Calculated properties

r²SCAN+rVV10 predicts that Ba2AuS3 (Immm) has an enthalpy of formation of -1.69 eV per atom. DFT (r2SCAN) gives Y3Al3Si2 (Cmcm) an enthalpy of formation of -0.62 eV per atom. r²SCAN+rVV10 predicts that C6H5N3O2 (P212121) has an enthalpy of formation of 0.04 eV per atom. DFT (r2SCAN) predicts that ZrNb(PO4)3 (R3c) has an enthalpy of formation of -2.80 eV per atom. r²SCAN+rVV10 predicts that SrCa2F (Fd-3m) has an enthalpy of formation of -1.52 eV per atom. DFT (r2SCAN) gives Sr13Pt2 (P-1) an enthalpy of formation of -0.32 eV per atom. DFT (r2SCAN) predicts that NiIn3 (Cmcm) has an enthalpy of formation of -0.08 eV per atom. DFT (r2SCAN) predicts that Sc6Co5Rh (Cmmm) has an enthalpy of formation of -0.42 eV per atom. r²SCAN+rVV10 predicts that La3Pt3Bi4 (I-43d) has an enthalpy of formation of -1.03 eV per atom. r²SCAN+rVV10 gives TlAgCuBr3 (P21/m) an enthalpy of formation of -0.56 eV per atom. DFT (r2SCAN) predicts that Ba2Mg3In5 (Ibam) has an enthalpy of formation of -0.43 eV per atom. DFT (r2SCAN) gives Ti4C2PSe (P-6m2) an enthalpy of formation of -1.17 eV per atom. DFT (r2SCAN) predicts that Ni4Cu3Ge (Pmma) has an enthalpy of formation of -0.07 eV per atom. DFT (r2SCAN) predicts that Nb2FeRh9 (P4/mmm) has an enthalpy of formation of -0.42 eV per atom. DFT (r2SCAN) predicts that CsCm2Ti2NbO10 (Cm) has an enthalpy of formation of -3.22 eV per atom. DFT (r2SCAN) gives Ba2(PO4)Br (P21/c) an enthalpy of formation of -3.05 eV per atom.